{"compound": "NiWO4", "space_group": "P2/c", "system": "+1.5% biaxial strain in the (001) plane", "method": "r²SCAN", "longest Ni bond length in the first coordination shell [Å]": 2.101, "out-of-plane strain normal to (001) [%]": -1.090}
{"compound": "NiAl7", "space_group": "C2/m", "system": "-1.5% biaxial strain in the (001) plane", "method": "GGA-PBEsol", "longest Ni bond length in the first coordination shell [Å]": 2.783, "out-of-plane strain normal to (001) [%]": 1.179}